Calculated properties

DFT-r2SCAN gives Sc5TiNi6 in Immm, orthorhombic an elastic constant (C44) of 43.3 GPa, an elastic constant (C55) of 45.3 GPa and an elastic constant (C66) of 46.7 GPa. DFT-r2SCAN gives Ba2B6O9(OH)4 in P21 an elastic constant (C44) of 36.1 GPa, an elastic constant (C55) of 30.1 GPa, an elastic constant (C66) of 54.4 GPa, an elastic constant (C15) of -1.9 GPa, an elastic constant (C25) of 5.9 GPa and an elastic constant (C35) of 7.0 GPa. DFT-r2SCAN gives V2Rh5Pt5 in C2/m, monoclinic an elastic constant (C46) of 0.1 GPa. DFT-r2SCAN gives SrRh12B6 in R-3m, rhombohedral an elastic constant (C11) of 331 GPa, an elastic constant (C12) of 181 GPa, an elastic constant (C13) of 153 GPa, an elastic constant (C33) of 370 GPa, an elastic constant (C44) of 96.9 GPa and an elastic constant (C14) of -22.8 GPa. DFT-r2SCAN gives Y2RhAgAl4 in Amm2 an elastic constant (C44) of 44.5 GPa, an elastic constant (C55) of 57.8 GPa and an elastic constant (C66) of 90.8 GPa. r2SCAN+rVV10 predicts that As8Se3 in R-3m has an elastic constant (C11) of 126 GPa, an elastic constant (C12) of 40.3 GPa, an elastic constant (C13) of 28.2 GPa, an elastic constant (C33) of 28.2 GPa, an elastic constant (C44) of 24.6 GPa and an elastic constant (C14) of -14.6 GPa. DFT-r2SCAN predicts that Ti4GeN2 in Cmcm, orthorhombic has an elastic constant (C44) of 111 GPa, an elastic constant (C55) of 146 GPa and an elastic constant (C66) of 154 GPa. DFT-r2SCAN predicts that VFeNiPt in I-4m2, tetragonal has an elastic constant (C11) of 270 GPa, an elastic constant (C12) of 170 GPa, an elastic constant (C13) of 151 GPa, an elastic constant (C33) of 282 GPa, an elastic constant (C44) of 119 GPa and an elastic constant (C66) of 149 GPa. DFT-r2SCAN gives Ca4Cu in C2/m, monoclinic an elastic constant (C44) of 7.3 GPa, an elastic constant (C55) of 16.7 GPa, an elastic constant (C66) of 3.4 GPa, an elastic constant (C15) of 2.2 GPa, an elastic constant (C25) of 0.9 GPa and an elastic constant (C35) of 0.2 GPa. r2SCAN+U predicts that CaVF6 in P-1, triclinic has an elastic constant (C11) of 22.7 GPa, an elastic constant (C12) of -12.8 GPa, an elastic constant (C13) of 9.0 GPa, an elastic constant (C22) of 25.7 GPa, an elastic constant (C23) of 10.2 GPa and an elastic constant (C33) of 43.5 GPa. r2SCAN+rVV10 gives C5H5BF3NO in P-1, triclinic an elastic constant (C24) of -0.4 GPa, an elastic constant (C25) of 0.6 GPa, an elastic constant (C26) of -10.0 GPa, an elastic constant (C34) of 0.9 GPa, an elastic constant (C35) of -1.2 GPa and an elastic constant (C36) of 2.2 GPa. DFT-r2SCAN predicts that Ga3Al13 in Amm2 has an elastic constant (C11) of 122 GPa, an elastic constant (C12) of 71.3 GPa, an elastic constant (C13) of 71.6 GPa, an elastic constant (C22) of 115 GPa, an elastic constant (C23) of 67.3 GPa and an elastic constant (C33) of 114 GPa. DFT-r2SCAN predicts that Ba5Zn4Al in P4/mmm, tetragonal has an elastic constant (C11) of 39.9 GPa, an elastic constant (C12) of 14.5 GPa, an elastic constant (C13) of 15.6 GPa, an elastic constant (C33) of 39.7 GPa, an elastic constant (C44) of 19.4 GPa and an elastic constant (C66) of 19.9 GPa. DFT-r2SCAN predicts that Sc8RuAg2 in C2/m, monoclinic has an elastic constant (C11) of 122 GPa, an elastic constant (C12) of 50.5 GPa, an elastic constant (C13) of 59.7 GPa, an elastic constant (C22) of 130 GPa, an elastic constant (C23) of 52.7 GPa and an elastic constant (C33) of 126 GPa. r2SCAN+rVV10 gives K2GeAs2 in Ibam, orthorhombic an elastic constant (C11) of 40.6 GPa, an elastic constant (C12) of 15.7 GPa, an elastic constant (C13) of 9.9 GPa, an elastic constant (C22) of 47.9 GPa, an elastic constant (C23) of 5.3 GPa and an elastic constant (C33) of 71.3 GPa. DFT-r2SCAN predicts that CrAu2 in C2/m, monoclinic has an elastic constant (C46) of -8.6 GPa.